DFT results

1. monoclinic Ca4GdO(BO3)3 (Cm): HSE06 hybrid DFT total magnetic moment per atom 0.0 μB/atom
2. hexagonal Nb2SiC (P63/mmc), neutral point defect Va(Si): r2SCAN meta-GGA change in total supercell magnetisation on introducing a vacancy 0.00 μ_B
3. monoclinic cesium rhenium nitride (Cs3ReN3) (P21/c): r2SCAN meta-GGA formation energy from the elements -0.4 eV per atom
4. rhombohedral ZnInAsTe (R3m): an optimally tuned hybrid (PBE-based, with a spin-orbit correction) calculated lowest direct band gap minus fundamental band gap from the optimally tuned hybrid 0.00 eV
5. Ag2HgSnTeSe3 (Cm): HSE06 hybrid DFT calculated minimum direct band gap 0.26 eV, calculated Eg (with SOC) 0.20 eV
6. CrB-type SrSi: r2SCAN+rVV10 crystallographic density Dx 3.51 g/cm3, decomposition energy ΔEd (compound minus competing phases) -50 meV/atom, cohesive energy (E_coh) 3.95 eV per atom, total density of states (TDOS) at EF 0.29 per eV per atom [observed: density = 3.47 g/cm³ (CrB type (CaSi isotype), single crystal, X-ray density)]
7. Nb6OsPd (I4/mmm), (112) surface: r2SCAN meta-GGA surface energy γ 2.6 J m-2
8. V3Si2O8 (P21/c), (10-2) surface: r2SCAN+rVV10 surface energy γ 1.2 J m-2
9. cubic thorium thallium carbide (Th3TlC) (Pm-3m), (100) slab: r2SCAN+rVV10 surface energy γ 1.3 J m-2
10. tetragonal Rb2K2OI2 (I4/mmm): r2SCAN+rVV10 average volume per atom 36 Å3/atom
11. rhombohedral cesium uranium fluoride (CsUF6) (R-3): r2SCAN+rVV10 modulus of elasticity in shear 9 GPa, Young modulus 22 GPa
12. Nb2C (Pnma): DFT-LDA average volume per atom 14 Å3/atom